With optB88-vdW, we obtain for Pd at the Ag position (Pd_Ag) in CuAgSr₆ (P3̄1c) (sublattice concentration 1/4) (remark: doubtful: it includes the strain energy of another functional's geometry) a substitution energy of -0.90 eV. With PBEsol, we obtain for a (110)-oriented surface of Mn₄WNb₅ (P4/mmm) (8.7 Å thick film) a density of states within about 0.2 eV of the Fermi level of 0.939 states/eV per atom, a spin polarisation near the Fermi level of -10.34 % and a largest spin moment on one atom of 1.257 μB. With PBEsol, we obtain for EuFe4Al8 (I4/mmm) a density of states within about 0.4 eV of the Fermi level of 1.026 states/eV per atom, a spin polarisation near the Fermi level of 22.55 % and a largest spin moment on one atom of 6.529 μB. With HISS, we obtain for a 2D sheet of SnV₂HfS₈ (Pm) (1-layer) (remark: doubtful) an electron affinity of 6.34 eV. Calculations on a sheet of VSe2H (R3m) (3 layers) with r2SCAN+D3(BJ) yield a height between the outermost atoms of 16.51 Å and a mean spacing of the layers of 6.577 Å. With HSE12s, we obtain for a (100)-oriented surface of zircon VGdO₄ (10.8 Å thick film) an electron affinity of 4.09 eV. With PBEsol, we obtain for the (100) surface of V4Al3 (I4/mmm) (4.7 Å film) a work function of 3.72 eV. Calculations on a (0001)-oriented surface of Mg₃Ba (P6₃/mmc) (5.4 Å thick film) with SCAN+rVV10 (remark: doubtful: it includes the strain energy of another functional's geometry) yield a surface energy of 0.56 J/m². With r2SCAN+rVV10, we obtain for a sheet of MnNiS4 (C2/m) (1 layer) a magnetic moment of 0.50 μB per atom. Calculations on Al5P2AsSb2 (Imm2) with TASK yield an electron effective mass of 0.33 electron masses. With optB88-vdW, we obtain for a (112̄0)-oriented surface of MoTaN₂ (P6̄m2) (4.3 Å thick film) a computed band gap of 0.00 eV. With PBEsol, we obtain for a neutral Ni vacancy (V_Ni) (next to 4 Co, 2 Fe, 4 Ni and 2 Pd) in Ni₄PdCo₂Fe (P4̄m2) (32-atom cell, chemical potentials of the pure elements) a formation energy of 1.79 eV. Calculations on a neutral Pb antisite on the I site (Pb_I) (next to 1 Mn and 2 Pb) in Mn₂PbI₆ (C2/m) (36-atom cell, chemical potentials of the pure elements) with r2SCAN+rVV10 yield a formation energy of 3.28 eV. With HSE06, we obtain for a (100)-oriented surface of TaCs₃O₄ (I4̄2m) (9.2 Å thick film) a computed smallest direct gap of 3.547 eV. With HSEsol, we obtain for the (110) surface of CsAuC2 (P4/mmm) (10.0 Å film) a computed band gap of 2.71 eV. With HSE06+D3(BJ), we obtain for a neutral Se interstitial (Seᵢ) in ZrHf₃Se₆Te₂ (P2/m) (24-atom cell, chemical potentials of the pure elements) (remark: doubtful: it includes the strain energy of another functional's geometry) a formation energy of 1.23 eV. Calculations on a neutral Li interstitial (Liᵢ) in RuLiF₆ (P312) (24-atom cell, chemical potentials of the pure elements) with r²SCAN yield a formation energy of -4.53 eV. Calculations on a neutral Zr interstitial (Zrᵢ) in ZrLaGe (P4/nmm) (24-atom simulation cell) with HSE06 yield a density of states within about 0.4 eV of the Fermi level of 0.722 states/eV per atom. With r2SCAN+D3(BJ), we obtain for Br at the S position (Br_S) (site 1 of 3) in Sn₂HfS₆ (P3̄m1) (sublattice concentration 1/24) a substitution energy of 0.23 eV. Calculations on a neutral Hg antisite on the Cd site (Hg_Cd) (site 1 of 2) in HgCd₄Te₅ (I4̄m2) (30-atom cell, chemical potentials of the pure elements) with optB88-vdW (remark: doubtful: it includes the strain energy of another functional's geometry) yield a formation energy of 0.76 eV. Calculations on Ag₆P₂Te₇S (Pm) with PBEsol+D3 yield a computed band gap of 0.00 eV. With LDA, we obtain for a (100)-oriented surface of InTl₄Br₅ (I4/m) (15.5 Å thick film) an electron affinity of 3.55 eV. Calculations on a neutral S antisite on the In site (S_In) (next to 1 Ga and 3 Se) in a sheet of GaIn₃Se₃S (32-atom simulation cell) with HISS (remark: doubtful) yield an ionization energy of 6.60 eV. With r²SCAN, we obtain for Co at the Pd position (Co_Pd) in PdMgSrSi₂ (I4̄m2) (sublattice concentration 1/5) a substitution energy of 1.63 eV.